Calculated properties

1. MoO2Cl2 adsorbed on H-terminated diamond(111) (one H per surface C), not dissociated, surface concentration 1.14E14 cm-2: r²SCAN+rVV10 (remark: the gap nearly closes, so it's sensitive to the cell and method) surface deformation energy 0.00 eV, ΔE_def of the adsorbate 0.01 eV, interaction energy of the deformed adsorbate and surface -0.40 eV, nonlocal correlation contribution to the adsorption energy (dispersion) -0.29 eV, ZPE change on adsorption 0.00 eV, highest-frequency harmonic mode of the adsorbate 1021 cm⁻¹
2. Ti(NMe2)4 adsorbed on fluorinated rutile TiO2(110), with 5.2 terminal F and 5.2 bridging F per nm², not dissociated, surface concentration 0.87E14 cm-2: r²SCAN+rVV10 (remark: the gap nearly closes, so it's sensitive to the cell and method; the surface is metastable, as it has a lower form; at best metastable, as a reacted form is lower in r2SCAN+rVV10) surface deformation energy 0.91 eV, ΔE_def of the adsorbate 1.63 eV, interaction energy of the deformed adsorbate and surface -4.27 eV, nonlocal correlation contribution to the adsorption energy (dispersion) -0.74 eV
3. Pt(MeCp)Me3 adsorbed on bare monoclinic HfO2(001), not dissociated, surface concentration 0.95E14 cm-2: r²SCAN+rVV10 (remark: partly dissociated, with a bond stretched by over 18%; the surface is metastable, as it has a lower form; a bond of the surface opens) surface deformation energy 1.75 eV, ΔE_def of the adsorbate 2.37 eV, interaction energy of the deformed adsorbate and surface -6.68 eV, nonlocal correlation contribution to the adsorption energy (dispersion) -0.88 eV
4. Si2H6 adsorbate on a clean In0.5Ga0.5As(110) substrate, not dissociated, surface concentration 0.69E14 cm-2: r²SCAN+rVV10 (remark: the alloy is an ordered stand-in) surface deformation energy 0.02 eV, ΔE_def of the adsorbate 0.06 eV, interaction energy of the deformed adsorbate and surface -0.68 eV, nonlocal correlation contribution to the adsorption energy (dispersion) -0.28 eV
5. atomic N adsorbed on bare monoclinic ZrO2(001), coverage 0.93 per nm²: r²SCAN+rVV10 (remark: distant slab atoms move, so it may depend on the cell's size; the surface is metastable, as it has a lower form; a bond of the surface opens) surface deformation energy 2.43 eV, interaction energy of the deformed adsorbate and surface -4.77 eV, nonlocal correlation contribution to the adsorption energy (dispersion) -0.14 eV, ZPE change on adsorption 0.10 eV, highest-frequency harmonic mode of the adsorbate 1153 cm⁻¹
6. adsorbed NH2 on β-Si3N4(0001) with surface Si–H and NH densities of 6.0 and 6.0 nm⁻², not dissociated, surface concentration 0.67E14 cm-2: r²SCAN+rVV10 (remark: at best metastable, as a reacted form is lower in r2SCAN+rVV10) surface deformation energy 0.02 eV, ΔE_def of the adsorbate 0.01 eV, interaction energy of the deformed adsorbate and surface -0.34 eV, nonlocal correlation contribution to the adsorption energy (dispersion) -0.10 eV, ZPE change on adsorption 0.04 eV, highest-frequency harmonic mode of the adsorbate 3454 cm⁻¹
7. WCl5 adsorbed on θ-TaN(0001), with a full layer of NH in the places of the next N, coverage 1.12 per nm², intact: r²SCAN+rVV10 (remark: the program warned about an electronic state; an idealized termination) surface deformation energy 0.08 eV, ΔE_def of the adsorbate 0.23 eV, interaction energy of the deformed adsorbate and surface -1.79 eV, nonlocal correlation contribution to the adsorption energy (dispersion) -0.51 eV, ZPE change on adsorption 0.00 eV, highest-frequency harmonic mode of the adsorbate 428 cm⁻¹
8. GeH4/fluorinated rutile-SnO2(110) (F_t 4.7 nm⁻², F_br 4.7 nm⁻²), not dissociated, surface concentration 0.78E14 cm-2: r²SCAN+rVV10 (remark: at best metastable, as a reacted form is lower in r2SCAN+rVV10) surface deformation energy 0.00 eV, ΔE_def of the adsorbate 0.00 eV, interaction energy of the deformed adsorbate and surface -0.22 eV, nonlocal correlation contribution to the adsorption energy (dispersion) -0.14 eV, ZPE change on adsorption 0.03 eV, highest-frequency harmonic mode of the adsorbate 2195 cm⁻¹
9. methanol molecule adsorbed on the clean (100) surface of TaC, not dissociated, surface concentration 0.78E14 cm-2: r²SCAN+rVV10 surface deformation energy 0.07 eV, ΔE_def of the adsorbate 0.02 eV, interaction energy of the deformed adsorbate and surface -1.09 eV, nonlocal correlation contribution to the adsorption energy (dispersion) -0.23 eV, ZPE change on adsorption 0.06 eV, highest-frequency harmonic mode of the adsorbate 3694 cm⁻¹
10. ZrCl4 on α-cristobalite SiO2 (101) with 4.9 NH2 per square nanometre, not dissociated, surface concentration 0.61E14 cm-2: r²SCAN+rVV10 (remark: the surface is metastable, as it has a lower form) surface deformation energy 0.52 eV, ΔE_def of the adsorbate 1.01 eV, interaction energy of the deformed adsorbate and surface -3.23 eV, nonlocal correlation contribution to the adsorption energy (dispersion) -0.48 eV, ZPE change on adsorption 0.02 eV, highest-frequency harmonic mode of the adsorbate 390 cm⁻¹
11. OH adsorbed on bare Au(111), coverage 0.86 per nm², intact: r²SCAN+rVV10 (remark: the real surface's reconstruction is left out) surface deformation energy 0.36 eV, ΔE_def of the adsorbate 0.01 eV, interaction energy of the deformed adsorbate and surface -2.46 eV, nonlocal correlation contribution to the adsorption energy (dispersion) -0.16 eV, ZPE change on adsorption 0.11 eV, highest-frequency harmonic mode of the adsorbate 3758 cm⁻¹
12. BF3 adsorbate on a clean GaAs(110) substrate, not dissociated, surface concentration 0.74E14 cm-2: r²SCAN+rVV10 surface deformation energy 0.16 eV, ΔE_def of the adsorbate 1.02 eV, interaction energy of the deformed adsorbate and surface -1.71 eV, nonlocal correlation contribution to the adsorption energy (dispersion) -0.20 eV, ZPE change on adsorption -0.01 eV, highest-frequency harmonic mode of the adsorbate 1261 cm⁻¹